* NbIO6 in R-3: r²SCAN+rVV10 total magnetic moment per atom 0.00 μB per atom
* CeBa2As2H2 in R-3m: r²SCAN+rVV10 total magnetic moment per atom 0.00 μB per atom
* TlGeI3 in Pnma: r²SCAN+rVV10 total magnetic moment per atom 0.00 μB per atom
* Ti2CoGa8 in P4/mmm: DFT-r2SCAN total magnetic moment per atom 0.00 μB per atom
* PbBrF in P4/nmm: r²SCAN+rVV10 total magnetic moment per atom 0.00 μB per atom
* ZnPb2TeO6 in R-3: DFT-r2SCAN total magnetic moment per atom 0.00 μB per atom
* GaAcGe in I4_1md: DFT-PBEsol total magnetic moment per atom 0.00 μB per atom
* La2AlGe in Pmmn: DFT-PBE total magnetic moment per atom 0.07 μB per atom